Computed values

Task: estimate the r2SCAN+D3 result for scheelite-type PbWO4 (space group I41/a) (remark: D3 may have made this false).
Answer: elastic constant C33 100 GPa, elastic constant C44 26.6 GPa and elastic constant C66 43.3 GPa

Task: estimate the OFR2 result for V₂GeC (space group P6₃/mmc).
Answer: elastic constant C33 306 GPa, elastic constant C44 166 GPa and elastic constant C66 82.1 GPa